Computed values

r2SCAN ΔSCF on r2SCAN+rVV10 geometries run on hydroxyl-covered wurtzite-type ZnO(0001) bearing 5.6 bridge-bonded OH groups per square nanometer, surface Zn atom (bonded to 4 O; 1.3 Å below the adsorbate-free surface's top heavy atom; Zn-O 1.93 to 2.02 Å) beside reacted SiH4 (split into SiH3 (on O) and H (on Zn)), at a coverage of 0.92/nm² (remark: its lab check passed, but had no case like this; the slab has an unscreened polarization field; the slab's own field lowers the top's lines by roughly 0.2 eV against the substrate's; its calibration, in a metal, may not carry over; other products may be lower) finished: Zn 2p3/2 BE (vs. E_vac of the adsorbate-free surface, one-point calibration to experiment) = 1024.10 eV